Simulation summary

| crystal | space group | case | method | nuclear quadrupole coupling constant of ¹⁷O [MHz] | Voronoi spin population of the atom [electrons] |
|---|---|---|---|---|---|
| monoclinic hafnium dioxide | P21/c | substitutional molybdenum impurity at the hafnium site (Mo_Hf), charge 0, spin 1, about C1 symmetry, nucleus: O with 1 Mo at 2.01 Å and 2 Hf at 2.06 to 2.15 Å, 2.01 Å from the atom with the most spin | r2SCAN on HSE06 geometries | -2.24 | 0.053 |
| α-quartz silicon(IV) oxide | - | substitutional vanadium impurity at the silicon site, charge -1, spin 1, about C2 symmetry, nucleus: O with 2 Si at 1.60 to 1.63 Å, 3.56 Å from the atom with the most spin, mean of 4 alike | r2SCAN on HSE06 geometries | -5.18 | 0.000 |
| α-Al2O3 | R-3c | Fe on Al's site, charge +1, spin 1, about C1 symmetry, nucleus: O with 1 Fe at 1.87 Å and 3 Al at 1.88 to 2.03 Å, 1.87 Å from the atom with the most spin, the higher in isotropic coupling's size of 2 such | r2SCAN on HSE06 geometries | -4.58 | 0.024 |